DFT results

r²SCAN run on Cd₄Hg₂S₅Te (#21) finished: a-axis length = 6.027 Å, b = 17.89 Å, c lattice constant = 6.022 Å
DD-RSH-CAM+SOC run on KNbO3 (P4mm), Na substituting for K, 1 in 8 finished: calculated widest gap in the density of states around EF = 3.870 eV, calculated electronic gap between occupied and empty levels = 3.870 eV